Relaxed structures from a DFT study of an ordered monolayer of the carboxylic acid C19H38O2 (R-COOH → RCOO* + ½ H2, R = octadecyl) on bare Co(0001)

They can include metastable forms, forms that only their symmetry keeps from distorting, and reference structures, such as a clean host or a free molecule. Many lattices were held, and may come from another functional. Learned potentials proposed many of the starting structures, and made any amorphous part.

A slab (38 C, 28 Co, 74 H and 4 O atoms, net moment 45.8 μB), relaxed in rev-vdW-DF2 with the first 14 atoms held:
144
Lattice="-8.6217 -2.1333 0 0 -4.2666 0 0 0 48" pbc="T T F"
Co -6.158 -4.978 1
Co -3.695 -4.978 1
Co -7.39 -2.844 1
Co -4.927 -2.844 1
Co -2.463 -2.844 1
Co 0 -2.844 1
Co -1.232 -0.711 1
Co -7.39 -5.689 3.001
Co -6.158 -3.556 3.001
Co -3.695 -3.555 3.001
Co -1.232 -3.555 3.001
Co -4.927 -1.422 3.001
Co -2.463 -1.422 3.001
Co 0 -1.422 3.001
Co -6.136 -4.978 5.015
Co -7.401 -2.857 5.007
Co -4.924 -2.825 5.023
Co -2.439 -2.839 5.039
Co -0.022 -2.838 5.028
Co -3.689 -4.996 5.054
Co -1.237 -0.71 5.074
Co -7.367 -5.684 6.875
Co -6.145 -3.536 6.928
Co -3.692 -3.545 6.905
Co -8.57 -3.554 6.997
Co -4.957 -1.398 7.047
Co -2.48 -1.438 7.037
Co -1.21 -3.561 7.05
O -7.997 -3.166 8.867
O -4.94 -5.344 9.034
O -0.857 -3.6 9.001
O -2.724 -1.523 8.972
C -8.553 -2.185 9.494
C -3.781 -1.127 9.572
H -7.246 -5.283 10.613
C -7.987 -6.075 10.843
H -2.933 -3.956 10.787
C -3.538 -4.867 10.964
H -7.419 -2.666 11.24
H -5.396 -3.831 11.359
H -1.013 -2.657 11.353
H -2.848 -1.305 11.461
C -0.395 -3.428 11.848
C -4.712 -4.531 11.873
H -5.298 -5.439 12.104
H -1.075 -4.252 12.124
H -7.777 -4.106 12.866
H -3.604 -2.99 12.903
C -8.388 -4.992 13.119
C -4.168 -3.908 13.162
H -7.682 -5.731 13.548
H -3.418 -4.597 13.6
H -1.534 -1.777 13.75
H -5.958 -2.879 13.819
C -5.199 -3.57 14.234
C -0.799 -2.483 14.184
H -5.747 -4.485 14.53
H -1.377 -3.384 14.467
H -8.257 -3.072 15.154
H -4.021 -2.013 15.167
C -0.181 -1.86 15.436
C -4.555 -2.936 15.468
H -8.036 -4.681 15.844
H -3.773 -3.618 15.858
H -1.969 -0.852 16.129
H -6.327 -1.933 16.201
C -1.192 -1.531 16.534
C -5.538 -2.608 16.589
H -1.725 -2.454 16.834
H -6.062 -3.532 16.903
H -4.356 -5.301 17.487
H -0.025 -4.229 17.459
C -4.874 -1.961 17.802
C -0.55 -0.888 17.764
H -8.383 -3.695 18.156
H -4.079 -2.632 18.184
H -2.328 -4.16 18.497
H -6.645 -5.236 18.552
C -5.847 -1.637 18.934
C -1.535 -0.563 18.886
H -2.053 -1.489 19.203
H -6.36 -2.563 19.256
H -4.663 -4.321 19.816
H -0.354 -3.249 19.776
C -5.176 -5.247 20.14
C -0.87 -4.175 20.097
H -4.377 -1.648 20.52
H -0.071 -0.577 20.479
H -6.944 -4.256 20.897
H -2.638 -3.182 20.854
C -1.837 -3.847 21.234
C -6.143 -4.92 21.278
H -6.652 -5.847 21.606
H -2.347 -4.773 21.563
H -4.956 -3.332 22.146
H -0.649 -2.26 22.102
C -1.159 -3.185 22.434
C -5.466 -4.258 22.477
H -0.356 -3.85 22.811
H -4.662 -4.922 22.855
H -7.23 -3.266 23.242
H -2.921 -2.19 23.201
C -6.426 -3.929 23.619
C -2.117 -2.854 23.577
H -2.625 -3.778 23.913
H -6.933 -4.855 23.952
H -0.924 -1.265 24.435
H -5.234 -2.341 24.479
C -5.742 -3.266 24.814
C -1.432 -2.19 24.771
H -0.626 -2.853 25.144
H -4.937 -3.93 25.188
H -7.499 -2.269 25.591
H -3.187 -1.191 25.552
C -2.383 -1.858 25.921
C -6.695 -2.936 25.961
H -7.204 -3.861 26.294
H -2.891 -2.783 26.256
H -5.495 -5.621 26.823
H -1.181 -4.542 26.779
C -1.687 -1.202 27.113
C -6.002 -2.281 27.155
H -5.194 -2.949 27.516
H -0.88 -1.869 27.474
H -3.43 -4.467 27.919
H -7.745 -5.548 27.959
C -6.944 -1.959 28.314
C -2.628 -0.878 28.273
H -7.456 -2.885 28.638
H -3.14 -1.803 28.6
H -1.411 -3.583 29.135
H -5.728 -4.666 29.181
C -6.236 -5.591 29.51
C -1.917 -4.508 29.467
H -1.112 -0.917 29.81
H -5.432 -2.001 29.854
H -3.659 -3.51 30.327
H -7.98 -4.596 30.367
C -2.849 -4.193 30.636
C -7.171 -5.278 30.677
H -3.322 -0.843 31.027
H -7.644 -1.928 31.066
H -6.631 -4.799 31.51
H -2.306 -3.714 31.467

A slab (38 C, 28 Co, 74 H and 4 O atoms, net moment 45.8 μB), relaxed in rev-vdW-DF2 with the first 14 atoms held:
144
Lattice="-8.6217 -2.1333 0 0 -4.2666 0 0 0 48" pbc="T T F"
Co -6.158 -4.978 1
Co -3.695 -4.978 1
Co -7.39 -2.844 1
Co -4.927 -2.844 1
Co -2.463 -2.844 1
Co 0 -2.844 1
Co -1.232 -0.711 1
Co -7.39 -5.689 3.001
Co -6.158 -3.556 3.001
Co -3.695 -3.555 3.001
Co -1.232 -3.555 3.001
Co -4.927 -1.422 3.001
Co -2.463 -1.422 3.001
Co 0 -1.422 3.001
Co -8.607 -4.988 4.995
Co -6.162 -4.966 5.04
Co -3.671 -4.969 5.045
Co -4.92 -2.864 5.045
Co -7.354 -2.836 5.027
Co -1.243 -0.715 5.01
Co -2.48 -2.831 5.055
Co -1.225 -3.551 6.906
Co -4.936 -1.416 6.907
Co -0.008 -1.423 6.872
Co -7.418 -5.687 6.977
Co -3.692 -3.548 7.041
Co -2.426 -1.414 7.048
Co -6.169 -3.556 7.061
O -7.906 -5.378 8.843
O -6.466 -3.646 9.041
O -3.704 -3.337 8.972
O -2.331 -1.546 9.036
C -7.359 -4.42 9.509
C -3.143 -2.368 9.585
C -7.885 -4.221 10.905
H -8.46 -3.274 10.898
C -3.533 -2.189 11.037
H -8.602 -5.034 11.083
H -4.512 -2.681 11.145
H -3.665 -1.111 11.224
H -2.1 -3.716 11.637
H -6.067 -4.981 11.811
C -6.833 -4.211 12.019
H -6.307 -3.241 12.044
C -2.542 -2.789 12.051
H -1.707 -2.087 12.21
H -3.996 -3.872 13.22
H -8.081 -5.437 13.267
C -7.491 -4.505 13.367
C -3.214 -3.107 13.388
H -8.225 -3.708 13.605
H -3.745 -2.207 13.756
H -1.638 -4.433 14.06
H -5.733 -5.396 14.243
C -6.523 -4.675 14.535
C -2.245 -3.597 14.465
H -6.004 -3.72 14.749
H -1.527 -2.791 14.707
H -7.779 -6.109 15.543
H -3.605 -4.913 15.512
C -2.94 -4.061 15.746
C -7.217 -5.188 15.795
H -7.979 -4.452 16.124
H -3.604 -3.254 16.116
H -1.267 -0.962 16.472
H -5.486 -1.928 16.601
C -6.265 -5.487 16.95
C -1.973 -4.466 16.86
H -1.351 -3.594 17.141
H -5.728 -4.564 17.242
H -3.26 -1.644 17.827
H -7.514 -2.73 17.865
C -2.669 -0.75 18.105
C -6.967 -1.816 18.169
H -7.74 -5.375 18.529
H -3.405 -4.274 18.472
H -5.236 -2.849 18.949
H -0.952 -1.828 18.862
C -1.709 -1.111 19.238
C -6.017 -2.153 19.316
H -1.144 -4.475 19.542
H -5.48 -5.504 19.632
H -7.252 -3.691 20.204
H -2.953 -2.625 20.158
C -6.717 -2.776 20.522
C -2.405 -1.711 20.46
H -3.177 -1.005 20.825
H -7.499 -2.083 20.89
H -0.667 -2.741 21.238
H -4.977 -3.802 21.295
C -1.451 -2.049 21.606
C -5.764 -3.116 21.667
H -0.917 -1.133 21.923
H -5.235 -2.199 21.99
H -6.984 -4.673 22.546
H -2.671 -3.598 22.501
C -2.145 -2.676 22.816
C -6.459 -3.753 22.869
H -7.25 -3.07 23.238
H -2.935 -1.99 23.18
H -4.712 -4.766 23.646
H -0.398 -3.684 23.601
C -5.506 -4.086 24.015
C -1.193 -3.003 23.967
H -4.984 -3.165 24.339
H -0.673 -2.08 24.287
H -6.718 -5.65 24.893
H -2.404 -4.566 24.851
C -6.201 -4.726 25.216
C -1.887 -3.64 25.171
H -2.686 -2.961 25.532
H -6.998 -4.047 25.579
H -4.458 -1.468 26.013
H -0.144 -0.377 25.972
C -0.941 -3.961 26.328
C -5.254 -5.05 26.37
H -0.423 -3.036 26.647
H -4.733 -4.126 26.689
H -2.161 -1.249 27.212
H -6.477 -2.335 27.255
C -1.646 -4.588 27.531
C -5.959 -5.676 27.573
H -6.757 -4.991 27.922
H -2.446 -3.905 27.879
H -8.537 -3.461 28.357
H -4.23 -2.421 28.396
C -5.023 -1.726 28.739
C -0.711 -0.636 28.698
H -0.19 -3.979 29.012
H -4.498 -5.069 29.05
H -6.269 -3.253 29.622
H -1.952 -2.17 29.578
C -5.743 -2.334 29.942
C -1.432 -1.249 29.9
H -2.227 -0.556 30.233
H -6.534 -1.637 30.278
H -8.331 -4.397 30.775
H -4.022 -3.357 30.811
C -4.815 -2.653 31.113
C -0.507 -1.563 31.074
H -4.322 -1.743 31.492
H -0.019 -0.65 31.453
H -1.058 -2.022 31.91
H -5.366 -3.11 31.951

A slab (19 C, 16 Co, 37 H and 2 O atoms, net moment 26.6 μB), relaxed in rev-vdW-DF2 with the first 8 atoms held:
74
Lattice="-4.9267 0 0 0 -4.2666 0 0 0 48" pbc="T T F"
Co -2.463 -2.844 1
Co 0 -2.844 1
Co -3.695 -0.711 1
Co -1.232 -0.711 1
Co -3.695 -3.555 3.001
Co -1.232 -3.555 3.001
Co -2.463 -1.422 3.001
Co 0 -1.422 3.001
Co -0.014 -2.851 5.016
Co -3.684 -0.716 5.021
Co -1.253 -0.694 5.049
Co -2.446 -2.828 5.059
Co -3.692 -3.558 6.912
Co -0.005 -1.419 6.911
Co -1.199 -3.55 7.036
Co -2.498 -1.42 7.052
O -1.099 -3.343 8.983
O -2.613 -1.661 9.019
C -1.854 -2.512 9.597
H -3.59 -3.892 11.081
C -1.864 -2.579 11.104
H -1.085 -3.29 11.41
H -3.961 -2.214 11.511
H -1.6 -1.583 11.506
C -3.225 -3.022 11.662
C -3.112 -3.393 13.141
H -2.375 -4.212 13.247
H -4.877 -0.374 13.19
H -2.692 -2.537 13.706
C -4.424 -3.825 13.79
H -0.219 -2.987 13.766
H -3.538 -0.89 15.246
C -4.246 -0.039 15.231
H -1.115 -1.24 15.297
H -3.766 -3.504 15.828
H -1.322 -3.865 15.922
C -0.622 -0.457 15.908
H -4.665 -1.847 17.309
C -0.425 -0.979 17.33
H -2.245 -2.145 17.407
H -4.841 -0.205 17.937
C -1.726 -1.382 18.021
H -2.407 -0.51 18.059
H -0.844 -2.806 19.392
C -1.519 -1.929 19.433
H -3.351 -3.075 19.515
H -0.991 -1.171 20.045
C -2.818 -2.324 20.132
H -3.489 -1.444 20.183
H -1.939 -3.765 21.485
C -2.608 -2.884 21.537
H -4.445 -4.022 21.622
C -3.906 -3.276 22.24
H -2.071 -2.135 22.153
H -4.572 -2.394 22.298
C -3.69 -3.843 23.643
H -3.024 -0.459 23.584
H -0.6 -0.716 23.742
H -3.148 -3.097 24.258
C -0.058 -4.234 24.353
H -0.725 -3.352 24.412
H -4.085 -1.405 25.697
C -4.755 -0.527 25.757
H -1.651 -1.687 25.89
H -4.211 -4.041 26.362
C -1.113 -0.921 26.484
H -1.79 -0.047 26.534
H -0.179 -2.321 27.837
C -0.866 -1.458 27.894
H -2.686 -2.647 28.054
H -0.337 -0.687 28.486
C -2.146 -1.868 28.619
H -2.829 -1.012 28.735
H -1.934 -2.269 29.622

A slab (19 C, 16 Co, 37 H and 2 O atoms, net moment 26.8 μB), relaxed in rev-vdW-DF2 with the first 8 atoms held:
74
Lattice="2.4633 4.2666 0 -4.9267 0 0 0 0 48" pbc="T T F"
Co -2.463 1.422 1
Co 0 1.422 1
Co -1.232 3.555 1
Co 1.232 3.555 1
Co -3.695 0.711 3.001
Co -1.232 0.711 3.001
Co -2.463 2.844 3.001
Co 0 2.844 3.001
Co -0.001 1.407 5.039
Co -1.232 3.574 5.029
Co 1.233 3.566 5.022
Co -2.46 1.411 5.054
Co -2.451 2.846 6.925
Co -0.006 2.833 6.907
Co -1.231 0.694 7.034
Co -3.695 0.732 7.053
O -1.36 0.302 8.957
O -3.566 0.772 9.023
C -2.479 0.38 9.568
H 1.81 3.156 10.99
H -0.721 3.274 10.992
C -0.082 4.178 11.004
H -3.11 0.661 11.587
C 1.264 3.859 11.644
H -0.579 0.508 11.68
H 0.495 2.346 12.984
C 1.109 3.267 13.044
H -1.903 2.261 13.075
C -2.491 2.94 13.724
H 0.533 3.965 13.684
H -1.886 3.865 13.814
H -3.259 1.379 15.009
H -0.738 1.305 15.131
C -2.656 2.304 15.103
C -1.331 1.973 15.785
H 1.681 2.98 15.752
H -0.731 2.899 15.889
H -2.097 0.395 17.052
H -4.504 0.325 17.179
C -1.497 1.32 17.157
C -0.172 0.987 17.838
H -2.09 1.987 17.813
H 0.426 1.914 17.948
H 1.524 3.667 19.093
C -0.34 0.326 19.205
H -0.884 3.593 19.229
H -0.934 0.988 19.863
C -1.48 4.255 19.887
H -3.343 0.913 20.002
H -2.257 2.669 21.137
H 0.26 2.585 21.289
C -1.655 3.592 21.253
C -0.337 3.25 21.943
H -2.251 4.256 21.909
H 0.265 4.173 22.061
H -1.128 1.667 23.188
C -0.524 2.588 23.307
H -3.539 1.575 23.365
C 0.786 2.244 24.01
H -1.124 3.254 23.958
H 1.39 3.165 24.131
H -0.017 0.666 25.252
C 0.582 1.589 25.376
H -2.432 0.579 25.468
H -0.028 2.257 26.013
C -3.043 1.252 26.1
H -2.442 2.175 26.22
H -1.386 3.946 27.34
C -3.262 0.607 27.468
H 1.14 3.885 27.611
H -3.887 1.276 28.088
C -1.962 0.295 28.203
H -1.382 1.214 28.389
H 0.314 4.081 29.176

A slab (19 C, 16 Co, 37 H and 2 O atoms, net moment 26.9 μB), relaxed in rev-vdW-DF2 with the first 8 atoms held:
74
Lattice="2.4633 4.2666 0 -4.9267 0 0 0 0 48" pbc="T T F"
Co -2.463 1.422 1
Co 0 1.422 1
Co -1.232 3.555 1
Co 1.232 3.555 1
Co -3.695 0.711 3.001
Co -1.232 0.711 3.001
Co -2.463 2.844 3.001
Co 0 2.844 3.001
Co -2.455 1.429 5.037
Co -0.011 1.426 5.034
Co -1.236 3.545 5.031
Co 1.23 3.576 5.052
Co -3.699 0.677 6.917
Co -1.235 0.744 7.038
Co -2.485 2.844 6.993
Co 0.006 2.838 6.976
O 1.277 2.634 8.7
O -1.272 0.592 9.073
C 1.164 3.666 9.49
H -2.004 2.276 10.889
H 0.381 2.47 11.042
C 1.044 3.346 10.954
H 0.586 4.195 11.487
C -2.507 3.003 11.552
H -1.878 3.914 11.565
H -3.255 1.509 12.917
H -0.723 1.418 12.965
C -2.637 2.427 12.962
C -1.302 2.096 13.622
H 1.728 3.133 13.605
H -0.694 3.018 13.712
H -2.069 0.53 14.9
H -4.474 0.444 15.007
C -1.462 1.451 14.997
C -0.136 1.108 15.67
H -2.045 2.124 15.654
H 0.468 2.03 15.783
H 1.558 3.785 16.92
C -0.303 0.441 17.034
H -0.849 3.707 17.045
C -3.905 0.098 17.709
H -0.894 1.102 17.697
H -3.305 1.021 17.829
H -2.212 2.766 18.95
H 0.306 2.69 19.089
C -1.612 3.69 19.07
H -4.671 0.081 19.733
C -0.29 3.348 19.75
H -2.154 0.006 19.871
H -1.068 1.754 20.99
H -3.478 1.67 21.144
C -0.467 2.677 21.111
C 0.851 2.332 21.799
H -1.063 3.336 21.77
H 1.453 3.255 21.921
H 0.059 0.746 23.04
H -2.352 0.653 23.218
C 0.663 1.667 23.161
H 0.063 2.332 23.813
C -2.954 1.321 23.865
H -2.351 2.242 23.988
H -1.298 4.008 25.103
C -3.161 0.664 25.228
H 1.215 3.917 25.323
H -3.771 1.332 25.866
C -1.861 0.325 25.954
H -1.26 1.247 26.076
H -0.206 3.018 27.193
C 0.379 3.947 27.322
H -2.608 2.96 27.476
H -2.712 0.349 27.939
C 1.678 3.638 28.063
H -0.208 0.292 28.248
H 1.486 3.162 29.037

A slab (19 C, 20 Co, 37 H and 2 O atoms, net moment 32.9 μB), relaxed in rev-vdW-DF2 with the first 10 atoms held:
78
Lattice="-6.1583 -2.1333 0 0 -4.2666 0 0 0 48" pbc="T T F"
Co -3.695 -4.978 1
Co -4.927 -2.844 1
Co -2.463 -2.844 1
Co 0 -2.844 1
Co -1.232 -0.711 1
Co -4.927 -5.689 3.001
Co -3.695 -3.555 3.001
Co -1.232 -3.555 3.001
Co -2.463 -1.422 3.001
Co 0 -1.422 3.001
Co -3.707 -4.988 5.033
Co -2.465 -2.849 5.006
Co -1.217 -0.722 5.028
Co -6.133 -4.967 5.067
Co -4.945 -2.832 5.056
Co -3.679 -3.557 6.931
Co -1.255 -3.564 6.918
Co -2.47 -1.428 6.932
Co -0.03 -1.425 7.047
Co -4.898 -5.692 7.064
O -4.919 -5.547 9.029
O -0.253 -1.715 8.985
C -5.744 -4.755 9.598
H -1.438 -4.256 10.682
H -2.02 -2.594 10.889
C -6.025 -4.943 11.066
C -1.298 -3.335 11.279
H -5.29 -5.652 11.478
H -5.903 -3.975 11.585
H -3.143 -5.066 12.416
H -3.724 -3.414 12.663
C -1.573 -3.62 12.754
C -2.979 -4.152 13.02
H -0.832 -4.353 13.131
H -1.411 -2.698 13.346
H -4.805 -5.907 14.178
H -5.382 -4.257 14.446
C -3.228 -4.461 14.495
C -4.628 -4.996 14.784
H -2.477 -0.93 14.846
H -3.055 -3.546 15.096
H -0.28 -0.365 15.938
H -0.856 -2.983 16.218
C -4.861 -5.319 16.258
C -0.101 -3.725 16.55
H -4.106 -1.791 16.595
H -4.683 -4.41 16.866
H -1.911 -1.23 17.701
C -0.33 -4.055 18.023
H -2.483 -3.848 17.987
C -1.729 -4.592 18.315
H -5.735 -2.665 18.354
H -0.149 -3.15 18.636
H -3.544 -2.094 19.47
C -1.956 -4.926 19.788
H -4.108 -4.711 19.76
H -1.204 -1.405 20.115
C -3.356 -1.191 20.084
H -1.77 -4.022 20.402
H -5.173 -2.954 21.253
H -5.728 -5.569 21.55
C -3.576 -1.526 21.558
H -2.825 -2.275 21.879
C -4.976 -2.053 21.866
H -3.381 -4.89 22.171
H -0.628 -1.679 23.059
C -5.182 -2.386 23.343
H -1.176 -4.292 23.358
H -4.429 -3.138 23.655
C -0.421 -0.776 23.668
H -4.977 -5.751 23.953
H -2.241 -2.538 24.882
C -0.614 -1.108 25.148
H -2.783 -5.144 25.211
H -6.018 -3.991 25.451
C -2.015 -1.628 25.464
H -0.406 -0.206 25.753
H -2.129 -1.876 26.531

A slab (19 C, 20 Co, 37 H and 2 O atoms, net moment 32.9 μB), relaxed in rev-vdW-DF2 with the first 10 atoms held:
78
Lattice="-6.1583 -2.1333 0 0 -4.2666 0 0 0 48" pbc="T T F"
Co -3.695 -4.978 1
Co -4.927 -2.844 1
Co -2.463 -2.844 1
Co 0 -2.844 1
Co -1.232 -0.711 1
Co -4.927 -5.689 3.001
Co -3.695 -3.555 3.001
Co -1.232 -3.555 3.001
Co -2.463 -1.422 3.001
Co 0 -1.422 3.001
Co -3.68 -4.987 5.036
Co -0.011 -2.858 5.024
Co -4.923 -2.85 5.009
Co -2.445 -2.832 5.068
Co -1.255 -0.701 5.056
Co -4.922 -5.696 6.935
Co -6.126 -3.557 6.911
Co -3.704 -3.561 6.937
Co -1.202 -3.556 7.031
Co -2.49 -1.422 7.073
O -0.937 -3.262 8.952
O -2.409 -1.551 9.045
C -1.528 -2.31 9.574
H -5.166 -3.942 10.542
H -5.612 -5.584 11
C -1.11 -2.057 11.004
C -5.794 -4.523 11.248
H -1.33 -1.003 11.237
H -1.753 -2.667 11.668
H -3.256 -4.115 12.2
C -5.355 -4.235 12.68
H -3.779 -1.446 12.731
C -3.904 -4.631 12.935
H -5.49 -3.159 12.905
H -6.014 -4.775 13.389
H -1.322 -4.215 13.874
C -3.428 -4.318 14.351
H -1.861 -1.542 14.411
H -3.546 -3.235 14.55
C -1.98 -4.724 14.607
H -4.085 -4.828 15.083
H -5.555 -2.165 15.536
C -1.501 -4.407 16.021
H -6.087 -3.758 16.078
H -1.622 -3.324 16.218
C -0.05 -0.541 16.272
H -2.154 -4.918 16.755
H -3.625 -2.243 17.201
H -4.155 -3.837 17.743
C -5.729 -2.354 17.685
H -5.851 -5.537 17.88
C -4.278 -2.753 17.937
H -0.223 -0.73 18.421
H -1.692 -2.319 18.877
H -2.226 -3.914 19.413
C -3.8 -2.431 19.35
H -3.923 -5.615 19.544
C -2.349 -2.831 19.607
H -4.454 -2.941 20.084
H -5.926 -4.523 20.581
C -1.882 -2.512 21.026
H -0.304 -3.991 21.094
H -2.009 -1.429 21.221
C -0.434 -2.91 21.297
H -2.543 -3.025 21.752
H -4.023 -4.595 22.33
C -6.147 -4.738 22.726
H -4.56 -1.942 22.803
H -0.121 -1.524 22.929
C -4.702 -5.133 23.022
H -0.659 -3.126 23.437
H -2.146 -4.699 24.081
C -4.287 -4.848 24.466
H -2.672 -2.043 24.604
H -4.443 -3.775 24.682
C -2.837 -5.231 24.756
H -4.962 -5.394 25.15
H -2.548 -4.989 25.791

A slab (19 C, 20 Co, 37 H and 2 O atoms, net moment 32.9 μB), relaxed in rev-vdW-DF2 with the first 10 atoms held:
78
Lattice="-6.1583 -2.1333 0 0 -4.2666 0 0 0 48" pbc="T T F"
Co -3.695 -4.978 1
Co -4.927 -2.844 1
Co -2.463 -2.844 1
Co 0 -2.844 1
Co -1.232 -0.711 1
Co -4.927 -5.689 3.001
Co -3.695 -3.555 3.001
Co -1.232 -3.555 3.001
Co -2.463 -1.422 3.001
Co 0 -1.422 3.001
Co -6.156 -4.983 5.006
Co -4.91 -2.852 5.031
Co -1.245 -0.723 5.032
Co -3.673 -4.968 5.067
Co -2.483 -2.832 5.054
Co -4.938 -5.695 6.931
Co -1.204 -3.555 6.917
Co 0 -1.424 6.934
Co -3.725 -3.558 7.05
Co -2.433 -1.418 7.06
O -3.737 -3.711 9.005
O -2.237 -1.133 9.009
C -2.87 -4.447 9.587
H -1.565 -3.492 10.888
C -2.482 -4.107 11.007
H -3.959 -2.549 11.139
H -2.17 -0.763 11.523
H -5.195 -4.702 11.563
C -3.532 -3.326 11.795
C -4.651 -4.186 12.379
H -3.029 -2.799 12.626
H -6.155 -2.646 12.571
H -4.206 -4.982 13.007
C -5.63 -3.37 13.222
H -1.029 -2.737 13.269
H -5.061 -2.76 13.95
C -0.491 -2.084 13.98
H -2.059 -4.863 14.083
H -6.117 -4.903 14.666
C -1.499 -1.255 14.775
H -3.017 -2.792 14.91
H -0.956 -0.573 15.458
H -4.057 -4.874 15.637
C -2.487 -2.094 15.584
H -1.931 -2.734 16.295
C -3.511 -1.257 16.349
H -5.049 -2.774 16.453
H -2.983 -4.834 17.036
C -4.514 -2.093 17.142
H -6.068 -4.858 17.216
H -3.969 -2.751 17.846
C -5.528 -5.522 17.918
H -0.915 -0.632 18.01
H -4.992 -4.846 18.612
C -0.377 -4.224 18.704
H -1.932 -2.721 18.787
H -5.994 -2.755 19.405
C -1.39 -3.387 19.485
H -2.941 -4.892 19.576
H -0.851 -2.714 20.179
C -2.395 -4.225 20.272
H -3.935 -2.709 20.381
H -1.85 -4.898 20.962
H -4.971 -4.873 21.136
C -3.398 -3.391 21.068
C -4.411 -4.232 21.844
H -2.852 -2.735 21.772
H -5.928 -2.696 22.002
H -3.873 -4.927 22.514
C -5.396 -3.403 22.667
H -0.795 -2.762 22.701
H -4.835 -2.776 23.386
C -0.258 -2.121 23.424
H -1.831 -4.879 23.583
H -5.88 -4.947 24.097
C -1.269 -1.307 24.23
H -2 -1.962 24.733
H -0.77 -0.703 25.006
